[r²SCAN] fcc Cu Σ17(410)[001] STGB with a solute Ta atom, substituting on the most open Cu site, one solute atom per 0.79 nm² (remark: this method missed its lab check): segregation energy from a substitutional site in bulk Cu (negative if bound) = -1.09 eV